formula & case & functional & remark & adsorption energy E$_{ads}$ (negative = exothermic) [eV] \\
\hline
WCp2H2 adsorbed on α-cristobalite SiO2(101) with 4.9 single silanols per nm² & coverage 0.61 per nm², intact & rev-vdW-DF2//r2SCAN+rVV10 & the same calculation in r2SCAN+rVV10 missed its lab check & -0.98 \\
CHF3 adsorbed on Si(100)-(2×1), with one H on each dimer atom & coverage 0.85 per nm², intact & ωB97M-V//r2SCAN+rVV10 & not checked against measurements & -0.22 \\
CH$_{3}$ adsorbed on hydroxylated monoclinic HfO$_{2}$($\bar{1}$11) with 2.3 × 10¹⁴ terminal and 2.3 × 10¹⁴ bridging OH per cm² & molecularly adsorbed at 0.76 per nm² & HSE06-D3//r2SCAN+rVV10 & not checked against measurements & -0.51 \\
MeNHNH2 adsorbed on hydroxylated α-Al2O3(0001), with 15.3 bridging OH per nm² & molecularly adsorbed at 0.73 per nm² & HSE06-D3//r2SCAN+rVV10 & not checked against measurements & -0.77 \\